crystal	symmetry	case	method	me* [m0]
Cu2SiSe3	P21/c	-	r²SCAN	0.17
HMnOI	Pmc21	(010)-plane biaxial strain: -3%	r²SCAN	0.35
CdAg2SiSe2Te2	C2	-	r²SCAN	0.11
Zn4SSe3	Amm2	-	r²SCAN	0.14